Simulation summary

Compound, Case, Method, Remark, Result
N on O's site near the interface of amorphous Al2O3 on amorphous InGaZnO4, "6.6 Å into the amorphous InGaZnO4 from interface 2, at a site bonded to 2 Ga + 1 In + 1 Zn", TASK, one site in one model; includes a wider rearrangement of the stack; not converged with the cell's size; an unsure charge correction; the same calculation in HSE06 missed its lab check, "Hubbard U of the defect level, U_eff, with q = +4 as the middle charge state 0.17 eV"
C on Si's site near the interface of nitrided SiO2 on the polar faces of 4H-SiC, "3.9 Å into the 4H-SiC from interface 2, the C face, (000-1), of 4H-SiC against nitrided SiO2, at a site bonded to 4 C", HISS, one site in one model; the same calculation in HSE06 missed its lab check, "Hubbard U of the defect level, U_eff, with q = 0 as the middle charge state 4.10 eV; Hubbard U of the defect level, U_eff, with q = -1 as the middle charge state -0.67 eV"
Si on Hf's site near the interface of amorphous HfO2 on amorphous In3GaZn2O8, "2.5 Å into the amorphous HfO2 from interface 1, at a site bonded to 8 O", TASK, one site in one model; involves a charge at which the stack's own anions bond to each other; not converged with the cell's size; the same calculation in HSE06 missed its lab check, "Hubbard U of the defect level, U_eff, with q = +3 as the middle charge state 0.49 eV; Hubbard U of the defect level, U_eff, with q = +2 as the middle charge state 0.34 eV; Hubbard U of the defect level, U_eff, with q = +1 as the middle charge state -0.12 eV"
interstitial H near the interface of amorphous Al2O3 on ZnO(11-20), "site in a-Al2O3 at 2.7 Å from interface no. 1, bound to 1 O in the +1 state and to 2 Al in the -1 state", HISS, one site in one model; not converged with the cell's size; the same calculation in HSE06 missed its lab check, "Hubbard U of the defect level, U_eff, with q = 0 as the middle charge state -5.25 eV"
In vacancy near the heterointerface of In0.5Ga0.5As grown pseudomorphically on InP(001), "InP side of interface 1, d = 0.8 Å, NN = 2 As + 2 P", TASK, one site in one model; the defect moves or rebonds away from this site; not converged with the cell's size; the same calculation in HSE06 missed its lab check, "Hubbard U of the defect level, U_eff, with q = +2 as the middle charge state -0.42 eV; Hubbard U of the defect level, U_eff, with q = +1 as the middle charge state 1.04 eV"
O-site N in amorphous Ga-Zn mixed oxide ([Ga]:[Zn] = 2:1), averaged over sites, HISS, "a learned potential made the glass; not checked against measurements, and a related check on crystals missed; a single hole may be bound too weakly", effective electron correlation energy (U) 0.38 eV
O vacancy near the SiO2/Si(001) interface (model 3), "distance to interface 1 = 0.4 Å, in a-SiO2, Si coordination number 2", HSE, one site in one model; this method missed its lab check, "Hubbard U of the defect level, U_eff, with q = +1 as the middle charge state -2.82 eV"
Ga vacancy near the In0.5Ga0.5As(110)/Al2O3 interface, "at 5.0 Å into In0.5Ga0.5As off interface 1, the In0.5Ga0.5As (110) upper face bordering Al2O3, with bonds to 4 As", TASK, one site in one model; includes a wider rearrangement of the stack; not converged with the cell's size; the same calculation in HSE06 missed its lab check, "Hubbard U of the defect level, U_eff, with q = -2 as the middle charge state 0.17 eV"
Ga vacancy point defect near the junction of GaN(0001) and Al0.5Ga0.5N lattice-coherent with it in the plane, "depth 1.6 Å in Al0.5Ga0.5N from interface 1, GaN Ga-face (0001) contacting Al0.5Ga0.5N, bonded to 4 N", HISS, one site in one model; a broken-symmetry spin state; the same calculation in HSE06 missed its lab check, "Hubbard U of the defect level, U_eff, with q = 0 as the middle charge state 0.31 eV"
interstitial silicon near the interface of SiO2 on Si3N4, "depth 6.6 Å in amorphous Si3N4 measured from interface 2, 4 N bonds in the +4 charge state, 1 H + 2 N + 1 Si bonds in the -2 charge state", TASK, one site in one model; includes a wider rearrangement of the stack; the defect moves or rebonds away from this site; not converged with the cell's size; its depth differs with its charge; the same calculation in HSE06 missed its lab check, "Hubbard U of the defect level, U_eff, with q = -1 as the middle charge state -0.51 eV"
O vacancy near the interface of amorphous HfO2 on single-layer WS2, "distance to interface 2 = 6.1 Å, in a-HfO2, Hf coordination number 3", HISS, one site in one model; a nearby site is lower; a lower state of another sort isn't counted; not converged with the cell's size; a lower structure may be missing; the same calculation in HSE06 missed its lab check, "Hubbard U of the defect level, U_eff, with q = +1 as the middle charge state -0.51 eV"
As vacancy near the heterointerface of In0.5Al0.5As grown pseudomorphically on In0.5Ga0.5As(001), "In0.5Ga0.5As side of interface 1, d = 3.7 Å, NN = 2 Ga + 2 In", HISS, one site in one model; the defect moves or rebonds away from this site; not converged with the cell's size; the same calculation in HSE06 missed its lab check, "Hubbard U of the defect level, U_eff, with q = -2 as the middle charge state -0.27 eV"
O-site N near the a-Al2O3/a-InGa3Zn2O8 interface, "site with 2 Ga and 1 In neighbors in amorphous InGa3Zn2O8, 1.1 Å away from interface 1", HSE, one site in one model; includes a wider rearrangement of the stack; not converged with the cell's size; an unsure charge correction; its depth differs with its charge; this method missed its lab check, "Hubbard U of the defect level, U_eff, with q = +4 as the middle charge state 0.43 eV; Hubbard U of the defect level, U_eff, with q = +3 as the middle charge state 0.21 eV"
"substitutional Zn on the Si site near the a-SiO2/a-InGaZnO4 interface, model 2", "distance to interface 2 = 1.6 Å, in a-SiO2, O coordination number 4", TASK, one site in one model; includes a wider rearrangement of the stack; involves a charge at which the stack's own anions bond to each other; not converged with the cell's size; the same calculation in HSE06 missed its lab check, "Hubbard U of the defect level, U_eff, with q = +1 as the middle charge state 0.90 eV; Hubbard U of the defect level, U_eff, with q = 0 as the middle charge state 0.43 eV"
"Ga_Si substitutional defect near the Si3N4/Al0.25Ga0.75N interface, polar-face model", "2.8 Å into the amorphous Si3N4 from interface 2, the N face, (000-1), of Al0.25Ga0.75N against Si3N4, at a site bonded to 4 N", r²SCAN, one site in one model; involves a charge at which the stack's own anions bond to each other; not converged with the cell's size; the same calculation in HSE06 missed its lab check, "Hubbard U of the defect level, U_eff, with q = 0 as the middle charge state -0.27 eV"
oxygen vacancy close to the interface between amorphous SiO2 and (-201) β-Ga2O3, "site with 2 Ga and 1 Si neighbors in amorphous SiO2, 0.4 Å away from interface 2", HISS, one site in one model; the same calculation in HSE06 missed its lab check, "Hubbard U of the defect level, U_eff, with q = +1 as the middle charge state 0.29 eV"